Calculated properties

gaseous Ti(MeCp)F3, name: trifluoro(methylcyclopentadienyl)titanium by G0W0@ωB97X-D3(BJ)//ωB97X-D3(BJ) (remark: not checked against measurements) -> vertical ionization energy from occupied level 7 (counted from the HOMO, degenerate levels as one) 14.1 eV, vertical ionization energy from occupied level 8 (counted from the HOMO, degenerate levels as one) 14.1 eV, vertical ionization energy from occupied level 9 (counted from the HOMO, degenerate levels as one) 14.3 eV, vertical ionization energy from occupied level 10 (counted from the HOMO, degenerate levels as one) 14.5 eV, vertical ionization energy from occupied level 11 (counted from the HOMO, degenerate levels as one) 14.7 eV, vertical ionization energy from occupied level 12 (counted from the HOMO, degenerate levels as one) 15.0 eV
gaseous YCl3(AsH3), name: (arsine)trichloroyttrium by G0W0@ωB97X-D3(BJ)//ωB97X-D3(BJ) (remark: not checked against measurements) -> vertical ionization energy from occupied level 7 (counted from the HOMO, degenerate levels as one) 22.4 eV, vertical ionization energy from occupied level 8 (counted from the HOMO, degenerate levels as one) 23.6 eV, vertical ionization energy from occupied level 9 (counted from the HOMO, degenerate levels as one) 23.8 eV, vertical ionization energy from occupied level 10 (counted from the HOMO, degenerate levels as one) 33.3 eV
gaseous AuCl(CO), name: carbonylchlorogold by G0W0@ωB97X-D3(BJ)//ωB97X-D3(BJ) (remark: not checked against measurements) -> vertical ionization energy from occupied level 7 (counted from the HOMO, degenerate levels as one) 18.5 eV, vertical ionization energy from occupied level 8 (counted from the HOMO, degenerate levels as one) 21.0 eV, vertical ionization energy from occupied level 9 (counted from the HOMO, degenerate levels as one) 24.0 eV, vertical ionization energy from occupied level 10 (counted from the HOMO, degenerate levels as one) 37.0 eV
gaseous CuCl(NMe3), name: chloro(trimethylamine)copper by G0W0@ωB97X-D3(BJ)//ωB97X-D3(BJ) (remark: not checked against measurements) -> vertical ionization energy from occupied level 7 (counted from the HOMO, degenerate levels as one) 14.3 eV, vertical ionization energy from occupied level 8 (counted from the HOMO, degenerate levels as one) 14.6 eV, vertical ionization energy from occupied level 9 (counted from the HOMO, degenerate levels as one) 15.4 eV, vertical ionization energy from occupied level 10 (counted from the HOMO, degenerate levels as one) 17.3 eV, vertical ionization energy from occupied level 11 (counted from the HOMO, degenerate levels as one) 17.8 eV, vertical ionization energy from occupied level 12 (counted from the HOMO, degenerate levels as one) 21.3 eV
gaseous CBrI3, name: bromotriiodomethane by G0W0@ωB97X-D3(BJ)//ωB97X-D3(BJ) -> vertical ionization energy from occupied level 7 (counted from the HOMO, degenerate levels as one) 14.4 eV, vertical ionization energy from occupied level 8 (counted from the HOMO, degenerate levels as one) 18.4 eV
gaseous N(OH), name: hydroxonitrogen by G0W0@ωB97X-D3(BJ)//ωB97X-D3(BJ) (remark: not checked against measurements) -> vertical ionization energy from occupied level 7 (counted from the HOMO, degenerate levels as one) 17.4 eV, vertical ionization energy from occupied level 8 (counted from the HOMO, degenerate levels as one) 18.9 eV, vertical ionization energy from occupied level 9 (counted from the HOMO, degenerate levels as one) 23.4 eV, vertical ionization energy from occupied level 10 (counted from the HOMO, degenerate levels as one) 25.1 eV, vertical ionization energy from occupied level 11 (counted from the HOMO, degenerate levels as one) 34.9 eV, vertical ionization energy from occupied level 12 (counted from the HOMO, degenerate levels as one) 35.9 eV
gaseous MoCl(CO)4, name: tetracarbonylchloromolybdenum by G0W0@ωB97X-D3(BJ)//ωB97X-D3(BJ) (remark: not checked against measurements) -> vertical ionization energy from occupied level 7 (counted from the HOMO, degenerate levels as one) 12.1 eV, vertical ionization energy from occupied level 8 (counted from the HOMO, degenerate levels as one) 14.6 eV, vertical ionization energy from occupied level 9 (counted from the HOMO, degenerate levels as one) 15.4 eV, vertical ionization energy from occupied level 10 (counted from the HOMO, degenerate levels as one) 15.9 eV, vertical ionization energy from occupied level 11 (counted from the HOMO, degenerate levels as one) 16.1 eV, vertical ionization energy from occupied level 12 (counted from the HOMO, degenerate levels as one) 16.5 eV
gaseous ReO3Me, name: methyltrioxorhenium by G0W0@ωB97X-D3(BJ)//ωB97X-D3(BJ) (remark: not checked against measurements) -> vertical ionization energy from occupied level 7 (counted from the HOMO, degenerate levels as one) 16.0 eV, vertical ionization energy from occupied level 8 (counted from the HOMO, degenerate levels as one) 23.6 eV, vertical ionization energy from occupied level 9 (counted from the HOMO, degenerate levels as one) 29.2 eV, vertical ionization energy from occupied level 10 (counted from the HOMO, degenerate levels as one) 29.9 eV
gaseous AsH2(OEt), name: ethoxyarsine by G0W0@ωB97X-D3(BJ)//ωB97X-D3(BJ) -> vertical ionization energy from occupied level 7 (counted from the HOMO, degenerate levels as one) 14.4 eV, vertical ionization energy from occupied level 8 (counted from the HOMO, degenerate levels as one) 16.0 eV, vertical ionization energy from occupied level 9 (counted from the HOMO, degenerate levels as one) 16.4 eV
gaseous NiH, name: nickel monohydride by G0W0@ωB97X-D3(BJ)//ωB97X-D3(BJ) (remark: not checked against measurements) -> vertical ionization energy from occupied level 7 (counted from the HOMO, degenerate levels as one) 11.4 eV, vertical ionization energy from occupied level 8 (counted from the HOMO, degenerate levels as one) 11.8 eV
gaseous ScCp2Br, name: bromobis(cyclopentadienyl)scandium by G0W0@ωB97X-D3(BJ)//ωB97X-D3(BJ) (remark: not checked against measurements) -> vertical ionization energy from occupied level 7 (counted from the HOMO, degenerate levels as one) 13.1 eV, vertical ionization energy from occupied level 8 (counted from the HOMO, degenerate levels as one) 13.3 eV, vertical ionization energy from occupied level 9 (counted from the HOMO, degenerate levels as one) 13.9 eV, vertical ionization energy from occupied level 10 (counted from the HOMO, degenerate levels as one) 14.0 eV, vertical ionization energy from occupied level 11 (counted from the HOMO, degenerate levels as one) 17.7 eV, vertical ionization energy from occupied level 12 (counted from the HOMO, degenerate levels as one) 18.2 eV
gaseous Ru(CO)(PH3), name: carbonyl(phosphine)ruthenium by G0W0@ωB97X-D3(BJ)//ωB97X-D3(BJ) (remark: not checked against measurements; a ground state's spin is unsure) -> vertical ionization energy from occupied level 7 (counted from the HOMO, degenerate levels as one) 11.5 eV, vertical ionization energy from occupied level 8 (counted from the HOMO, degenerate levels as one) 14.4 eV, vertical ionization energy from occupied level 9 (counted from the HOMO, degenerate levels as one) 14.4 eV, vertical ionization energy from occupied level 10 (counted from the HOMO, degenerate levels as one) 14.6 eV, vertical ionization energy from occupied level 11 (counted from the HOMO, degenerate levels as one) 14.7 eV, vertical ionization energy from occupied level 12 (counted from the HOMO, degenerate levels as one) 17.9 eV